Calculated properties

orthorhombic Si3Ge2C3 in Cmm2, (001) biaxial strain, ε = +1.5% by GFN1-xTB (tight binding) => mean atomic volume 14.5 A^3/atom
NiAs-type CrTe by DFT (PBE) => cell length a 4.131 angstrom, c 6.305 angstrom, crystal density 6.402 g/cm3, mean nearest-neighbour (NN) spacing 2.859 angstrom [observed: a = 3.981 Å]
trigonal Pt3SSe3Te2 in P3m1 by PBE+D3(BJ) => ΔE_f -0.35 eV per atom
orthorhombic Zr2VRu3Si3 in Amm2 by DFT (PBE) => cell length a 3.672 angstrom, unit-cell parameter b 11.20 angstrom, c 6.673 angstrom, crystal density 7.513 g/cm3, mean nearest-neighbour (NN) spacing 2.528 angstrom, shortest Ru–X distance (X in the first shell) 2.403 angstrom
trigonal MnNbBr6 in P-31m by rev-vdW-DF2 => cell length a 6.574 angstrom, c 6.106 angstrom, crystal density 4.558 g/cm3, mean nearest-neighbour (NN) spacing 2.586 angstrom
rhombohedral Co2PtCu4 in R3m by DFT (PBEsol) => DOS near E_F (about ±0.2 eV) 0.775 states/eV per atom, spin polarization around the Fermi energy -56.74 %, maximum local spin moment 1.743 μ_B
cubic SrRu2ZrO6 in Fm-3m by DFT (PBEsol) => calculated energy gap 0.00 eV
trigonal Hg2BeTe3 in P3m1 by PBE+D3(BJ) => mean atomic volume 30.3 A^3/atom
Al2TaNbO8 in Cm, -3% biaxial strain in the (001) plane, other dimensions held by DFT (PBE) (remark: doubtful) => direction-averaged hole mass m_h (harmonic mean) 1.287 mₑ
orthorhombic SnGeO4 in Cmmm by revPBE => wavenumber of the lowest-lying optical phonon at the Brillouin zone centre (negative if imaginary) 68.33 cm^-1
orthorhombic HfZr3O8 in Amm2, applied [001]–[010] shear of +5.4% by PET-OMat-S (machine-learned potential) => ΔE vs. the undeformed cell 1.538 meV atom⁻¹, tangential stress 0.705 GPa
ZrGeSi2O8 in P3, at 2 GPa by r2SCAN meta-GGA => electron effective mass 0.62 mₑ